Calculated properties

compound, method, remark, result
silicon zirconium oxynitride glass (Si0.78Zr0.22O1.263N0.491), r2SCAN+rVV10, a learned potential made the glass, ρ 3.207 g cm⁻³; Young's modulus (Y) 119 GPa; average cation CN 4.39; mean bond length ⟨d⟩ 1.796 Å; formation energy per atom -2.50 eV atom⁻¹
Nb0.51Ti0.49Ox glass, r2SCAN+rVV10, a learned potential made the glass, ρ 4.252 g cm⁻³; Young's modulus (Y) 91.7 GPa; average cation CN 5.59; mean bond length ⟨d⟩ 1.945 Å; formation energy per atom -3.04 eV atom⁻¹
lanthanum yttrium aluminum oxynitride glass (La0.54Y0.24Al0.22O0.629N0.581), r2SCAN+rVV10, a learned potential made the glass, ρ 5.487 g cm⁻³; Young's modulus (Y) 81.6 GPa; average cation CN 5.31; mean bond length ⟨d⟩ 2.347 Å; formation energy per atom -2.51 eV atom⁻¹
Zr0.71Ta0.29Ox glass, r2SCAN+rVV10, a learned potential made the glass, ρ 6.240 g cm⁻³; Young's modulus (Y) 117 GPa; average cation CN 6.28; mean bond length ⟨d⟩ 2.091 Å; formation energy per atom -3.45 eV atom⁻¹
Sn0.58Zn0.22Hf0.14In0.06Ox glass, r2SCAN+rVV10, a learned potential made the glass, ρ 6.871 g cm⁻³; Young's modulus (Y) 126 GPa; average cation CN 5.62; mean bond length ⟨d⟩ 2.069 Å; formation energy per atom -2.02 eV atom⁻¹
amorphous Ge30As24Se31Te15, r2SCAN+rVV10, a learned potential made the glass, ρ 4.809 g cm⁻³; Young's modulus (Y) 25.5 GPa; mean coordination number (MCN) 2.84; mean bond length ⟨d⟩ 2.488 Å; formation energy per atom -0.0399 eV atom⁻¹
non-crystalline Ni0.82P0.18, r2SCAN, a learned potential made the glass, ρ 8.281 g cm⁻³; mean coordination number (MCN) 11.8; mean bond length ⟨d⟩ 2.456 Å; formation energy per atom -0.206 eV atom⁻¹
Zr0.46Y0.2Si0.19Hf0.15Ox glass, r2SCAN+rVV10, a learned potential made the glass, ρ 5.526 g cm⁻³; Young's modulus (Y) 119 GPa; average cation CN 6.00; mean bond length ⟨d⟩ 2.103 Å; formation energy per atom -3.58 eV atom⁻¹